Simulation summary

| Crystal | Space group | Theory | Remark | Average electron effective mass [m₀] |
|---|---|---|---|---|
| Lu4N2Te2Se | C2/m | r²SCAN | - | 0.51 |
| LiGaSi₂O₆ | C222 | SCAN+rVV10 | - | 0.53 |
| KFeO₆Cl | P312 | TM | doubtful | 6.39 |
| TlIn4Cl2Br3 | C2/m | r2SCAN+rVV10 | doubtful | 0.28 |